Computed values

| Compound | Space group | System | Theory | Remark | Result |
|---|---|---|---|---|---|
| interstitial H in amorphous In-Ga-Zn oxide (In:Ga:Zn = 5:1:6) | - | Fermi level at the conduction band minimum, against ½H2 | HSE06 (relaxed in HSE06) | a learned potential made the glass; not checked against measurements; some of its traps are shallow in r2SCAN, and may ionise in a larger cell | formation energy spread (1σ) over sites at charge -1 0.43 eV |
| Ir cluster of 6 atoms on β-Si3N4(10-10) carrying 4.5 NH2/nm² and 4.5 NH/nm² | - | most stable configuration found, no reaction with the surface | PBEsol | the same calculation in r2SCAN+rVV10 missed its lab check; may include a change of the surface itself; an atom lies within the surface | energy per atom above the bulk-metal reference 2.77 eV; cluster binding energy per atom with respect to atoms in vacuum (> 0 if bound) 5.60 eV |
| wz-GaN | - | (0001) thin film, -3% epitaxial strain, lowest unconstrained path found for ferroelectric switching of 48 f.u. | LDA | not checked against measurements | energy barrier for polarization reversal 149.0 meV per formula unit |
| amorphous oxide with a metal composition of In:Ga:Zn = 1:1:2 | - | In atom (neighbours O at 2.07, 2.12, 2.12, 2.18 and 2.18 Å; nearest metal Zn at 2.91 Å; 4.66 Å from the defect) at an O vacancy holding one H (charge 0; as H on metal; the missing O was bonded to 1 Ga and 3 Zn; nearest metals Zn at 1.8 Å, Ga at 1.8 Å, Zn at 2.9 Å, Zn at 3.4 Å and Zn at 3.4 Å) | r2SCAN | a learned potential made the glass; this form is never the stable one in HSE06 | integrated s spin density within the atom's PAW sphere 0.002 electrons; np↑ − np↓ within the atomic PAW sphere 0.001 electrons; atomic d spin population ρd within the PAW radius 0.001 electrons |
| rhodium silicide (RhSi) | Pnma | freestanding [010]-oriented nanowire, 0.58 nm in diameter,, 6 atoms per unit cell, composition Rh3Si3 | PBEsol on rescaled r²SCAN geometries | this method missed its lab check on elements' work functions | electron work function 4.34 eV |
| paired Y_Hf and V_O at the 180° DW on (010) in o-Hf0.5Zr0.5O2 (Pca2_1) | - | X2^- mode changes sign across the DW, polar layers unshifted (locally Pbca), [001] layered cation ordering, q = +1, pair at (0, 0, 0) and (0.25, -0.25, -0.25) in the nonpolar reference cell, O_3c site, 1 pair/53 Å² of DW, DW motion by O shifts across the cation plane | PBEsol on r²SCAN+rVV10 geometries | not checked against measurements | Eb of the pristine domain wall (same wall area) 0.729 eV |
| gas-phase reaction WCl4 + SiH4 → WHCl3 + SiH3Cl | - | - | transition-state theory on CCSD(T)//PBE0-D3(BJ) | not checked against measurements; oxidative addition wasn't searched | log10 k_eff (s⁻¹) per molecule at 100 Pa co-reactant pressure and 200 °C -6.0; log10 k_eff (s⁻¹) per molecule at 100 Pa co-reactant pressure and 300 °C -4.3; log10 k_eff (s⁻¹) per molecule at 100 Pa co-reactant pressure and 400 °C -3.1 |
| P2 adsorbed on Si-terminated Mo3Si(110) | - | - | rev-vdW-DF2 | this method missed its lab check; a bond is so stretched that an adsorbate may be little more than its pieces | formation energy w.r.t. PH3(g) + H2(g) -2.41 eV |
| MeCHO adsorbed on Si(100)-(2×1), with one OH and one H on each dimer, and every OH on the same side of the row | - | 0.85 intact molecules per nm² | HSE06-D3//r²SCAN+rVV10 | not checked against measurements; at best metastable, as a reacted form is lower in r2SCAN+rVV10 | ΔE_ads (negative means binding) -0.59 eV |
| Ni(cyclo[CCHCHCHCH]) adsorbed on Al/Ni-terminated NiAl(110) precovered with 1.8 Ni(Cp) per nm² | - | slab area 1.64 × 10⁻¹⁴ cm² per cell | r²SCAN+rVV10//rev-vdW-DF2 | the same calculation in rev-vdW-DF2 missed its lab check on clean surfaces | formation energy referenced to solid Ni and gas-phase CH4 and H2 7.02 eV |
| gaseous NiI | - | name: nickel monoiodide | PBE0-D3(BJ)//ωB97X-D3(BJ) | not checked against measurements; probably a little low, as the bonds to iodine come out too short | vertical electron affinity EA_v 1.36 eV |
| layered hexagonal GaN doped with 33.3 cat% In, held flat | - | in-plane lattice fixed to that of wurtzite (0001) at +3% biaxial strain, one Ga32In16N48 special quasirandom structure | LDA | not checked against measurements | energy relative to the wurtzite film 382.9 meV per formula unit |
| interstitial La in amorphous SiBCN containing 8% H | - | q = +1, ensemble mean over amorphous models, lowest-energy site in each | r2SCAN | the glass is a bond-switching model; the guest binds to a flaw of the glass in some cells | QTAIM charge of La 2.01 e; total spin magnetic moment 0 Bohr magnetons |
| amorphous In-Ga oxide (In:Ga = 1:1) | - | O atom (bonded to 1 In and 2 Ga; 3.38 Å from the defect) at interstitial H (charge +1; as a hydroxyl; nearest metals Ga at 2.5 Å, Ga at 2.6 Å, In at 2.7 Å, In at 3.0 Å and In at 3.0 Å) | HSE06 on r²SCAN geometries | such values missed their lab check; a learned potential made the glass | oxygen-17 quadrupolar coupling C_Q 5.09 MHz |
| amorphous SiO2 with 4.1 OH per nm² | - | reaction Ru(tmm)(CO)3 → Ru(tmm)(CO)2* + CO (Ru(tmm)(CO)3 = tricarbonyl(trimethylenemethane)ruthenium) at a full inhibitor layer of 2,2,6,6-tetramethyl-3,5-heptanedione (enol) (bound by Hthd + OH* → C11H19O2* + H2O; 1.4 per nm²), 1.45 nm² cell | optB88-vdW//r²SCAN+rVV10 | not checked against measurements; one patch of a glass that a learned potential made; the reference layer relaxed to a lower form; the separated products may be too high; the slab has a lower form | net reaction energy with reactants and products at infinite separation 1.20 eV |
| 4H-silicon carbide | P6_3mc | P at the Si position paired with a Si vacancy defect (P_Si–Vac_Si), 4H polytype, charge -1, spin 1, on the hexagonal site of Si and the quasi-cubic site of Si, about Cs symmetry, nucleus: C with 3 Si at 1.82 to 1.83 Å, with the most spin, mean of 2 alike | HSE06 | - | smallest-magnitude principal component of the carbon-13 HFC tensor 36.1 MHz; ¹³C hyperfine principal value A2 (intermediate in magnitude) 36.9 MHz; principal ¹³C hyperfine coupling constant of largest magnitude 111 MHz; core polarisation term of the ¹³C isotropic HFCC -28.5 MHz |
| amorphous Ta2O5 with 4.7 OH per nm², carrying the product of O-H* + MoF6 → O-MoF5* + HF | - | H2 adsorbed, 1.27 nm² cell | rev-vdW-DF2//r²SCAN+rVV10 | not checked against measurements; one patch of a glass that a learned potential made; the precursor's own reaction is doubtful; the slab has a lower form | adsorption energy of the intact molecule, negative when bound -0.08 eV |
| solid Zr(C5H4SiMe3)(C7H7) (C5H4SiMe3 has SMILES C[Si](C)(C)c1cc[cH-]c1, C7H7 has SMILES C1=CC=C[CH-]C=C1) | - | molecular solid, P21/c, 4 f.u. per primitive cell | rev-vdW-DF2 | this method missed its lab check on differences between like compounds; probably too high, as the crystal has no thermal expansion or disorder | solid-to-vapor entropy change at 1 bar and 298 K 228 J/(mol K) |
| surface reaction MoO2Cl2_ads → MoOCl2_ads + O_ads on Mo(110) with 10.7 × 10¹⁴ cm⁻² of preadsorbed NH | - | slab area 1.12 × 10⁻¹⁴ cm² per cell | r²SCAN+rVV10//rev-vdW-DF2 | the same calculation in rev-vdW-DF2 missed its lab check on clean surfaces' barriers; the layer rearranges into a higher form than its reference, and a lower one may exist | activation energy from the adsorbed reactant 0.91 eV; transition-state energy relative to the gas-phase reactant -2.25 eV; ETS(covered) − ETS(clean), both relative to the gas phase 2.96 eV |
| germanium (100) surface in the 2×1 reconstruction with one chlorine atom at each end of every dimer | - | etch step (*Ge)2(*GeCl)GeCl + MeOH(g) → (*Ge)2(*GeCl)Ge(OCH3) + HCl(g) (MeOH replacing Cl), simulation box with 1.28 nm² in-plane area | RPBE//r²SCAN+rVV10 | r2SCAN+rVV10 missed its lab check on barriers; the saddle may be that of another motion | activation energy from the adsorbed state 0.65 eV; transition state energy ETS referenced to the free reactants 1.03 eV; E(TS) − E(adsorbed products) 0.36 eV; overall energy barrier (largest increase from any state to a subsequent one, including desorption) 1.10 eV |
| reaction Ni(Me-amd)2* → Ni(Me-amd)* + Me-amd* on Ni-terminated δ-Ni2Si(100) (axes b < a < c) precovered with 6.4 CH3 per nm² | - | 1.57 nm² cell, Me-amd: N,N'-dimethylacetamidinate | optB88-vdW//rev-vdW-DF2 | the same calculation in rev-vdW-DF2 missed its lab check on clean surfaces' barriers; the barrier may be too high, as the path starts above the reactants' lowest state; the saddle has no imaginary mode on a rigid slab; the surface itself rearranges; the layer rearranges into a higher form than its reference, and a lower one may exist; DFT didn't follow the whole path; the saddle is mainly another motion than the bond's breaking | transition-state energy relative to the gas-phase reactant -1.29 eV |
| Rh | Fm-3m | In on Rh's site | PBEsol | this method missed its lab check | ΔEf at a hydrostatic volume change ΔV/V0 = -1.5% 147 meV; ΔEf at a hydrostatic volume change ΔV/V0 = +1.5% -144 meV; ΔEf at -2% biaxial strain in the (111) plane 283 meV; ΔEf at +2% biaxial strain in the (111) plane -290 meV; change in defect formation energy at -1% strain under uniaxial stress along [100] 36 meV; change in defect formation energy at +1% strain under uniaxial stress along [100] -39 meV |
| zincblende AlN with 33.3% Yb cation substitution | - | zero external stress, random alloy modelled by one Al32Yb16N48 SQS | HSE06 on r²SCAN+rVV10 geometries | not checked against measurements; 4f levels left out | valence band top measured from that of the wurtzite phase, using anion alignment -0.06 eV; LUMO level relative to the wurtzite phase's LUMO, aligned at the anions -0.38 eV |
| reaction Ir(acac)(CO)* → Ir(acac)* + CO* on Si-terminated IrSi(011) (axes b < a < c) | - | acac: acetylacetonate | rev-vdW-DF2 | this method missed its lab check; the barrier may be far too high, as the path may not begin at the reactant's lowest pose | activation energy from the adsorbed reactant 1.94 eV |